DFT results

ordered Ir$_{2}$Te$_{0.75}$S$_{2.25}$ (P1) by PBEsol → enthalpy of mixing ΔH$_{mix}$ from the Pbcn end members Ir$_{2}$S$_{3}$ and Ir$_{2}$Te$_{3}$ 148.1 meV/atom